Computed values

Task: estimate the r²SCAN+rVV10 on r²SCAN geometries result for cleavage through a sheet of Be on Ir sites in the (111) plane of Ir (Fm-3m) (3.91 Be per nm² or 1 per 4 primitive cells of the plane, neutral cell, cut between atomic planes 2.22 Å apart) (remark: the same calculation in r2SCAN missed its lab check).
Answer: change in relaxed work of separation per Be atom (bulk-to-surface segregation energy, negative if embrittling) 0.08 eV and change in relaxed work of separation ΔW<sub>sep</sub>/W<sub>sep</sub>,0 relative to the pure crystal 0.8 %